amorphous InGaZnO4 of low density (5.53 g/cm³), Zn atom (bonded to 4 O; 3.46 Å from the defect) at an O vacancy holding one H (charge +1; as H on metal; the missing O was bonded to 2 In and 1 Zn; nearest metals In at 1.9 Å, In at 2.0 Å, In at 3.2 Å, Zn at 3.4 Å and In at 3.4 Å) by HSE06 on r2SCAN geometries (remark: such values missed their lab check; a learned potential made the glass; includes a lasting rearrangement of the glass) => C_Q (e²qQ/h) of ⁶⁷Zn -33.4 MHz